Simulation summary

Crystal & Symmetry & System & Theory & DOS within ~0.2 eV of EF [states/eV per atom] \\
\hline
NiAgCu2In2 & P3m1 & (11-20)-oriented surface, 8.8 Å thick film & r²SCAN & 0.416 \\